Compound	Space group	Case	Method	Remark	Result
hydroxylated (101) face of α-cristobalite SiO2 with 4.9 OH nm⁻² present as single silanols	-	band of the free N-H stretch of hydrogen-bonded NH2 bonded to Mo (one mode per cell) at the reacting site after the step O-MoOCl3* + NH3 → O-MoOCl2(NH2)* + HCl (earlier: MoOCl4 binds at O-H and loses Cl as HCl), lateral cell size 1.6 nm²	DFT-PBEsol	such values missed their lab check in r2SCAN+rVV10; the product may have lower forms	harmonic frequency 3455 cm⁻¹
cubic niobium mononitride	Fm-3m, No. 225	hydrostatic tensile loading	DFT-PBEsol	not checked against measurements; in r2SCAN the structure is unstable, or nearly so, even before it's strained; earlier instabilities weren't tested	ideal hydrostatic tensile strength (first maximum of the true stress) 54.3 GPa; average linear strain (engineering) at peak stress 16 %
amorphous In-Ga-Zn oxide (In:Ga:Zn = 10:1:1)	-	In atom (bonded to 5 O; 2.64 Å from the defect) at interstitial H (charge -1; as a hydroxyl; nearest metals In at 2.6 Å, In at 2.6 Å, In at 2.8 Å, In at 2.9 Å and Zn at 2.9 Å)	DFT (r2SCAN)	not checked against measurements; a learned potential made the glass; metals trap two of the electrons, and in HSE06 such forms are almost never as stable as charge +1; includes a lasting rearrangement of the glass; without the cell's charged background, about 0.2 eV higher per unit of positive charge; with the core hole its sign may differ	initial-state In 1s core-level binding energy shift relative to the In average in the defect-free film -0.15 eV; defect-induced initial-state shift in the In 1s binding energy of the same atom -0.11 eV
clean rutile GeO2(110) slab	-	ordered monolayer of the phosphonic acid C4H11O3P (R-PO(OH)2 → RPO3H* + H*, R = butyl, H* on a surface anion)	r²SCAN+rVV10 on rev-vdW-DF2 geometries	not checked against measurements; sensitive to the slab's thickness; a small difference, which magnifies errors; at one density or more, not every molecule is bonded to the surface; at one density or more, protons moved, so the layer isn't quite the equation's product; at one density or more, a proton has passed between the heads, so the equation gives their average form	ΔE per added molecule (3.74 → 4.20 molecules/nm², ΔE < 0 favorable) -1.5 eV
CpZr(NMe2)3/Al(111) (clean surface)	-	molecular adsorption, coverage 0.91 nm⁻²	vdW-DF2	the same calculation in r2SCAN+rVV10 missed its lab check; the slab relaxes otherwise than in r2SCAN+rVV10; partly dissociated, with a bond stretched by over 18%	adsorbate binding energy Eb (more negative = stronger binding) -0.67 eV
a-InGaZnO (In:Ga:Zn = 3:2:1)	-	Ga atom (bonded to 4 O; 2.35 Å from the defect) at interstitial H (charge -1; as a hydroxyl; nearest metals Ga at 2.3 Å, Zn at 2.6 Å, In at 2.7 Å, Ga at 2.7 Å and Ga at 3.0 Å)	DFT (r2SCAN)	not checked against measurements; a learned potential made the glass; it may ionize in a larger cell; metals trap two of the electrons, and in HSE06 such forms are almost never as stable as charge +1; without the cell's charged background, about 0.2 eV higher per unit of positive charge; with the core hole its sign may differ	initial-state Ga 1s core-level binding energy shift relative to the Ga average in the defect-free film 0.31 eV; defect-induced initial-state shift in the Ga 1s binding energy of the same atom 0.02 eV
the aqueous cleavage of the B-O bond of B(OH)2-OSi(OH)3 (a cluster model of borosilicate glass) by OH⁻	-	no further explicit waters, etchant at 1 mol/L, associative path	PBE0-D3(BJ)/SMD//B3LYP-D4	this method missed its lab check; the change with temperature is unreliable; with so few waters the barrier may be far off	log10 of the reaction rate per bond in 1/s from the Eyring equation at 80 °C with 1 M etchant 4.4
SiGe (F-43m) with S replacing 3.12% of the Ge atoms (7.3×10²⁰ cm⁻³)	-	ordered alloy, neutral dopants in a periodic supercell, undoped r2SCAN lattice parameters, -43m site symmetry, without SOC	LAK on r²SCAN geometries	not checked against measurements; another form is close in energy, and other methods may prefer it; its carriers are neither clearly free nor bound	energy of the L-point electron valley measured from the conduction-band edge, without doping 0.451 eV